Computed values

Crystal	Space group	System	Functional	Remark	Result
PbCd<sub>3</sub>Te<sub>4</sub>	#8	-	vdW-DF3-opt2	-	calculated E<sub>g</sub> 0.81 eV
MoNi2Cu	P4/mmm	on the lattice of MoPt2Cu	WC	-	N(E) within ~0.2 eV of E<sub>F</sub> 0.802 states/eV per atom
ScNbO<sub>4</sub>	#12	-	SevenNet-l3i5 (machine-learned potential)	-	V/N 14.2 Å^3/atom
Zr3HfCu2	P4/mmm	-	DFT-PBEsol	without LO-TO splitting	ω<sub>max</sub>(Γ) 187 cm-1
Na<sub>2</sub>SiTeO<sub>6</sub>	#146	-	RPA@r²SCAN	-	E<sub>form</sub> -2.03 eV/atom
Sc<sub>4</sub>C<sub>2</sub>SbAs	#187	-	PET-OMat-S (machine-learned potential)	-	C<sub>44</sub> 63.92 GPa; Poisson's ratio (Hill) 0.238; aggregate compressional wave velocity V<sub>P</sub> 6.244 km s⁻¹; isotropic aggregate V<sub>S</sub> 3.662 km s⁻¹; Debye temperature derived from elastic moduli 467.3 K
Nb3IrRu2	P4/mmm	-	vdW-DF2	-	calculated E<sub>g</sub> 0.00 eV
YTiN<sub>2</sub>	#166	-	AM05	-	N(E) within ~0.2 eV of E<sub>F</sub> 0.316 states/eV per atom; avg. Fermi velocity v<sub>F</sub> 5.987 10⁵ m/s